DFT results

CHGNet 0.3.0 (machine-learned potential) run on KNO3 (R3m), +0.5% biaxial strain in the (10-10) plane finished: energy relative to the unstrained cell = 0.055 meV/atom, mean in-plane stress, positive in tension = 0.108 GPa
MACE-MPA-0 (machine-learned potential) run on ScPtPd₂ (P4/mmm, No. 123) finished: lowest optical phonon at the zone centre (negative if imaginary) = 112.1 cm⁻¹
LDA run on WReS₃Te (P3m1, No. 156), +3.38% shear strain between [0001] and [1-100] finished: density of states within about 0.2 eV of the Fermi level = 0.385 states/eV per atom
PBEsol run on BaSr2CaO4 (P4/mmm) finished: electron effective mass = 0.52 electron masses
TM run on RhAl (R-3m, No. 166) finished: calculated band gap = 0.00 eV
N12 run on double perovskite Ba₂ScSbO₆, +0.75% biaxial strain in the (001) plane finished: volume = 13.7 Å³ per atom
r2SCAN run on GaAl₆P₄As₃ (R3m, No. 160), +2% biaxial strain in the (11-20) plane finished: volume = 22.1 Å³ per atom
rev-vdW-DF2 run on FePdP (P4/nmm, No. 129) (remark: doubtful) finished: volume = 12.7 Å³ per atom